At the DFT-r2SCAN level, the (10-10) surface of CuBiS2 (R-3m) (10.8 Å film) shows a surface energy of 0.43 J/m2.

At the DFT-r2SCAN level, the Pd3Mo(10-10) surface (R-3m) (7.9 Å film) shows a surface energy of 2.04 J/m2.